RPBE on r²SCAN geometries gives an extra Pt atom in amorphous TiB2 (relaxed from the largest voids, mean over sites) (remark: the same calculation in r2SCAN missed its lab check; a learned potential made the glass; the glass settled further at some sites; an estimate, as the glass settled further at some sites; single hops understate the barrier to diffusion) an insertion energy at the transition state of the easiest hop, with respect to bulk Pt of 1.41 eV.
HSE06 (partly with r²SCAN force constants) + T-matrix and Boltzmann transport gives the Cr(C) defect in 3C-silicon carbide (defect charge +2, 2S = 2, off-center Cr (vacancy-interstitial-like geometry), n_def = 1×10²⁰ cm⁻³, phonon-carrier scattering not included) (remark: the same calculation in r2SCAN missed its lab check on dopants that give free carriers; leaves out scattering by the defect's spin or reorientation; from a small supercell, whose images affect the defect strongly; the force constants are rough) an average defect scattering rate of 2 THz phonons from mass contrast alone of 0.15 ns⁻¹, an average defect scattering rate of 3 THz phonons from mass contrast alone of 0.88 ns⁻¹, an average defect scattering rate of 4 THz phonons from mass contrast alone of 3.6 ns⁻¹, an average defect scattering rate of 6 THz phonons from mass contrast alone of 44 ns⁻¹, an average defect scattering rate of 8 THz phonons from mass contrast alone of 110 ns⁻¹ and an average defect scattering rate of 12 THz phonons from mass contrast alone of 41 ns⁻¹.
PBEsol on HSE06 geometries gives the Ru(Ga) defect in wurtzite gallium nitride (charge 0, spin 1/2, about Cs symmetry, nucleus: Ga with 4 N at 1.94 to 1.96 Å, 3.11 Å from the atom with the most spin, mean of 2 alike) (remark: the isotropic part lacks core polarization) an isotropic hyperfine parameter a(⁶⁹Ga) of -10.3 MHz and a dipolar hyperfine coupling T(⁶⁹Ga) (A∥ = A_iso + 2T) of 1.13 MHz.
RPBE//rev-vdW-DF2 predicts that the reaction Ti(N(CH3)2)2Cl2* → Ti(N(CH3)2)2Cl* + Cl* on Al-terminated Al3Ti(110) precovered with 8.6 Cl per nm² (1.4 nm² cell) (remark: the surface itself rearranges; the layer rearranges into a higher form than its reference, and a lower one may exist; may include a further rebuilding of the surface; the layer is metastable; only an estimate, as no saddle converged; it binds differently on the clean surface) has a coverage-induced shift of the transition-state energy from its clean-surface value, both relative to the gas phase of 2.03 eV.